DFT results

We ran DFT-PBE on a (1 0 0) slab of ScInGaN$_3$ in P2$_1$/m, No. 11 (16.7 Å film) and found that its computed E$_{gap}$ is 0.00 eV. When the (11-20) surface of Cs3HBr2 in P-6m2 (7.3 Å film) is calculated with PET-OMat-S (machine-learned potential), the surface energy σ is 0.14 J m⁻². When an isolated sheet of InGaSe$_2$ in R3m, No. 160 (3 layers) is calculated with HSE06@PBE (remark: doubtful), the electron affinity is 4.17 eV. Experimentally, Al0.5In0.5N (alloy, wurtzite, P63mc) has an optical gap of 2.56 eV (film, sputtered on sapphire, degenerate n-type 10^20-10^21 cm-3, Burstein-Moss shifted). We ran DFT-PBE on a (0 1 0) slab of InAlN$_2$ in Pmc2$_1$, No. 26 (5.8 Å film) and found that its computed E$_{gap}$ is 1.28 eV.